PET-OMat-S (machine-learned potential) run on CuAgBr2 [P-4m2, #115], neutral Ag_Cu center, 32 atoms per supercell, pure elements as reference finished: E_f = -0.2 eV